Computed values

ωB97M-V//ωB97X-D3(BJ) gives the gas-phase dissociation In(EtCp)Me2⁻ (rearranged) → In(EtCp)Me + CH3⁻ (remark: not checked against measurements) a reaction energy for dissociation at 0 K of 3.03 eV.